| Formula | Case | Theory | Remark | Pb 4f core-level shift with respect to Pb_Ga in the +1 charge state [eV] | Initial-state Pb 4f binding-energy shift with respect to the Pb_Ga defect with charge +1 [eV] | Pb 4f XPS shift due to final-state effects (referenced to lead substituting for gallium in the +1 charge state) [eV] |
|---|---|---|---|---|---|---|
| β-gallium oxide | Pb(Ga) center, charge -1, on the Ga site with 6 O at 1.94 to 2.07 Å, atom: Pb with 6 O at 2.28 to 2.47 Å, part of the defect | r2SCAN ΔSCF | such values missed their lab check, which had only other elements; the frozen core may make Pb's shifts too large | -2.19 | -2.23 | 0.04 |